formula, space group, functional, transverse speed of sound in a polycrystal [km/s], elastic Debye temperature [K]
K4PdPtS4, Cm, revPBE0, 1.937, 218.3
GaSbSSe3, P1, GGA-PBEsol, 1.379, 151.8